Calculated properties

- tetragonal Ti2MoSb (space group No. 123): PET-OMat-S (machine-learned potential) average volume per atom 17.4 Å3/atom
- orthorhombic IrFe6Ru2 (space group No. 71): PBEsol (remark: doubtful) average volume per atom 11.6 Å3/atom
- tetragonal ZnCdSn2Sb4 (space group No. 82): GAM average volume per atom 36.4 Å3/atom
- tetragonal TiAl3N4 (space group No. 139): PBEsol average volume per atom 8.6 Å3/atom
- monoclinic SrY4Pt4 (space group No. 12): PBEsol average volume per atom 24.8 Å3/atom
- monoclinic Ca2Mg10Al3Ga (space group No. 5): PBEsol average volume per atom 23.3 Å3/atom
- tetragonal LaSc3Co4Ge2Si2 (space group No. 107): MACE-MPA-0 (machine-learned potential) (remark: doubtful: it relaxed to a cell whose proportions differ from the given one's by over 8%) average volume per atom 17.0 Å3/atom
- tetragonal Y2Ni4AlGe3 (space group No. 115): PET-OMat-S (machine-learned potential) average volume per atom 16.0 Å3/atom